First-principles data

r2SCAN+rVV10 run on orthorhombic (Pca2_1) Hf0.5Zr0.5O2(111) ferroelectric capacitor with Ru(0001) electrodes at zero bias, 6 cation planes thick, ordered alloy, hcp Ru strained to fit the film, abrupt single-domain model, polarization counted from cubic fluorite, with 1/2 O removed and 1/2 N added for each outermost cation at its top interface, polarized away from the top interface, at the interface that the polarization points away from (remark: not checked against measurements) finished: areal density of contacts from the film's N to the electrode's Ru = 13.3 per nm², shortest length of contacts from the film's N to the electrode's Ru = 2.03 Å, mean length of contacts from the film's N to the electrode's Ru = 2.08 Å, areal density of contacts from the film's O to the electrode's Ru = 6.6 per nm², shortest length of contacts from the film's O to the electrode's Ru = 2.17 Å, mean length of contacts from the film's O to the electrode's Ru = 2.31 Å
r2SCAN+rVV10 run on a shorted capacitor of wurtzite GaN (0001) between RuAl(110) electrodes, 8 cation planes thick, CsCl-type RuAl strained to fit the film, abrupt single-domain model, at the interface that the polarization points away from (remark: not checked against measurements; the electrode is strained by up to 7.6%) finished: areal density of contacts from the film's N to the electrode's Ru = 9.1 per nm², shortest length of contacts from the film's N to the electrode's Ru = 2.12 Å, mean length of contacts from the film's N to the electrode's Ru = 2.16 Å, areal density of contacts from the film's Ga to the electrode's Ru = 9.1 per nm², shortest length of contacts from the film's Ga to the electrode's Ru = 2.77 Å, mean length of contacts from the film's Ga to the electrode's Ru = 2.93 Å